First-principles data

With PET-OMat-S (machine-learned potential), we obtain for Si7Ge (P-43m) a shear modulus (Hill average) of 58.85 GPa, a Young's modulus (Hill average) of 143.1 GPa, an elastic constant C11 of 143.1 GPa, an elastic constant C12 of 54.12 GPa, an elastic constant C44 of 70.95 GPa and a Poisson's ratio (Hill average) of 0.215.
With PET-OMAD-S (machine-learned potential), we obtain for Au2In3Sn (R-3m) (R-3m-type order, 50% pairs of dissimilar atoms) a shear modulus (Hill average) of 12.40 GPa, a Young's modulus (Hill average) of 35.06 GPa, a highest zone-centre vibration of the computed cell of 133.8 cm⁻¹, an energy relative to the R3m order of -0.877 meV/atom, a Poisson's ratio (Hill average) of 0.413 and a longitudinal speed of sound in a polycrystal of 2.893 km/s.